Simulation summary

* low-density amorphous structure of InGaZnO$_4$ at 5.53 grams per cubic centimetre, O atom (neighbours In at 2.06 Å (which has 6 O), In at 2.14 Å (5 O), In at 2.16 Å (6 O), In at 2.42 Å (6 O)), defect-free, quenched sample 4: HSE06 ΔSCF on r2SCAN geometries (remark: not checked against measurements; a learned potential made the glass) O 1s chemical shift in binding energy, referenced to the average of all O sites in the defect-free film -0.30 eV